Calculated properties

According to DFT-r2SCAN, an In atom (bonded to 6 O at 2.05 to 2.42 Å) in amorphous InGaZnO4 of low density (5.53 g/cm³) (defect-free, quenched sample 8) (remark: such values missed their lab check, which had only other elements; a learned potential made the glass) has a QCC C_Q for In-115 of -204 MHz and a quadrupolar asymmetry parameter ηQ of 0.72.
According to r²SCAN with semicore states, an In atom (bonded to 5 O at 2.03 to 2.23 Å) in a-In–Ga–Zn–O with cation ratio In:Ga:Zn = 2:1:2 (sample 4, generated by quenching, no defect introduced) (remark: such values missed their lab check, which had only other elements; a learned potential made the glass) has a QCC C_Q for In-115 of -176 MHz.
At the DFT-r2SCAN level, an In atom (bonded to 5 O; 3.75 Å from the defect) at interstitial H (charge -1; as H on metal; nearest metals Zn at 1.7 Å, In at 1.8 Å, Zn at 3.0 Å, In at 3.2 Å and In at 3.3 Å) in amorphous In-Zn oxide (In:Zn = 2:1) (remark: such values missed their lab check, which had only other elements; a learned potential made the glass; usually not the lowest form at this charge) shows a QCC C_Q for In-115 of 273 MHz and a quadrupolar asymmetry parameter ηQ of 0.62.
At the HSE06 on r²SCAN geometries level, an In atom (bonded to 5 O; 3.28 Å from the defect) at an O vacancy (charge +2; the missing O was bonded to 4 In; nearest metals In at 2.3 Å, In at 2.3 Å, In at 2.6 Å, In at 2.6 Å and In at 3.3 Å) in a-In–Ga–Zn–O with cation ratio In:Ga:Zn = 4:2:3 (remark: such values missed their lab check, which had only other elements; a learned potential made the glass) shows a QCC C_Q for In-115 of -116 MHz.
At the HSE06 on r²SCAN geometries level, an In atom (with a share of the trapped electrons; neighbours O at 2.14, 2.16 and 2.22 Å; nearest metal In at 2.72 Å; 3.39 Å from the defect) at interstitial H (charge -1; as a hydroxyl; nearest metals Zn at 2.5 Å, Zn at 2.6 Å, Ga at 2.7 Å, In at 2.8 Å and Ga at 3.0 Å) in a-In–Ga–Zn–O with cation ratio In:Ga:Zn = 2:1:1 (remark: such values missed their lab check, which had only other elements; a learned potential made the glass; the structure isn't a minimum in HSE06; metals trap two of the electrons, and in HSE06 such forms are almost never as stable as charge +1; includes a lasting rearrangement of the glass) shows a QCC C_Q for In-115 of -338 MHz and a quadrupolar asymmetry parameter ηQ of 0.54.
At the HSE06 on r²SCAN geometries level, an In atom (bonded to 5 O; to 6 O without the defect; 2.57 Å from the defect) at an O vacancy (charge +2; the missing O was bonded to 4 In; nearest metals In at 2.2 Å, In at 2.5 Å, In at 2.6 Å, In at 2.6 Å and Zn at 2.9 Å) in amorphous In-Zn oxide (In:Zn = 1:3) (remark: such values missed their lab check, which had only other elements; a learned potential made the glass) shows a QCC C_Q for In-115 of 385 MHz.
At the HSE06 on r²SCAN geometries level, an In atom (with a share of the trapped electrons; neighbours O at 2.12, 2.12, 2.20 and 2.30 Å; nearest metal In at 2.84 Å; 4.92 Å from the defect) at interstitial H (charge -1; as a hydroxyl; nearest metals In at 2.6 Å, In at 2.7 Å, In at 2.8 Å, In at 2.9 Å and In at 3.1 Å) in a-InGaO (In:Ga = 3:1) (remark: such values missed their lab check, which had only other elements; a learned potential made the glass; it may ionize in a larger cell; metals trap two of the electrons, and in HSE06 such forms are almost never as stable as charge +1) shows a QCC C_Q for In-115 of -210 MHz and a quadrupolar asymmetry parameter ηQ of 0.14.
According to HSE06 on r²SCAN geometries, an In atom (with a share of the trapped electrons; neighbours O at 2.15, 2.21, 2.21 and 2.25 Å; nearest metal In at 3.01 Å; 1.31 Å from the defect) at an O vacancy (charge 0; the missing O was bonded to 3 In; nearest metals In at 1.3 Å, In at 1.9 Å, In at 2.6 Å, In at 3.6 Å and Zn at 3.8 Å) in a-In–Ga–Zn–O with cation ratio In:Ga:Zn = 3:1:2 (remark: such values missed their lab check, which had only other elements; a learned potential made the glass) has a QCC C_Q for In-115 of 119 MHz and a quadrupolar asymmetry parameter ηQ of 0.65.
According to r²SCAN with semicore states, an In atom (bonded to 4 O at 2.01 to 2.15 Å) in amorphous In-Ga-Zn oxide (In:Ga:Zn = 2:2:1) (defect-free, quenched sample 1) (remark: such values missed their lab check, which had only other elements; a learned potential made the glass) has a QCC C_Q for In-115 of -312 MHz.
At the DFT-r2SCAN level, an In atom (bonded to 6 O; 3.24 Å from the defect) at an O vacancy holding one H (charge +1; as H on metal; the missing O was bonded to 3 In and 1 Ga; nearest metals In at 2.2 Å, In at 2.3 Å, Zn at 2.8 Å, In at 2.8 Å and Ga at 3.3 Å) in a-In–Ga–Zn–O with cation ratio In:Ga:Zn = 4:1:1 (remark: such values missed their lab check, which had only other elements; a learned potential made the glass) shows a QCC C_Q for In-115 of -179 MHz and a quadrupolar asymmetry parameter ηQ of 0.81.
At the DFT-r2SCAN level, an In atom (bonded to 5 O; 3.10 Å from the defect) at interstitial H (charge +1; as a hydroxyl; nearest metals In at 2.6 Å, In at 2.6 Å, In at 2.7 Å, In at 3.1 Å and In at 3.3 Å) in In2O3 in the amorphous phase (remark: such values missed their lab check, which had only other elements; a learned potential made the glass) shows a QCC C_Q for In-115 of 185 MHz and a quadrupolar asymmetry parameter ηQ of 0.49.
According to LAK on r²SCAN geometries, an In atom (bonded to 6 O at 2.12 to 2.28 Å) in a-In–Ga–Zn–O with cation ratio In:Ga:Zn = 1:1:2 (sample 2, generated by quenching, no defect introduced) (remark: such values missed their lab check, which had only other elements; a learned potential made the glass; the sign means little, as η is near 1) has a QCC C_Q for In-115 of -134 MHz.